compound	case	theory	remark	number of contacts from film Ti to electrode C, normalized by interface area [per nm²]	minimum distance between Ti in the film and C in the electrode [Å]	mean separation of film Ti and electrode C atoms in contact across the interface [Å]	Ti(film)–Ti(electrode) contacts per unit interface area [per nm²]	minimum separation between Ti atoms of the film and Ti atoms of the electrode [Å]	mean Ti–Ti contact length across the film/electrode interface [Å]
a shorted capacitor of tetragonal (P4mm) PbZr0.5Ti0.5O3 (001) between TiC(001) electrodes	16 cation planes thick, ending in (Zr,Ti)O2 below and PbO above, ordered alloy, rock-salt TiC strained to fit the film, abrupt single-domain model, polarized toward the top interface, at the interface that the polarization points away from	r2SCAN+rVV10	not checked against measurements; the electrode is strained by up to 7.7%	3.1	2.51	2.51	12.6	3.08	3.09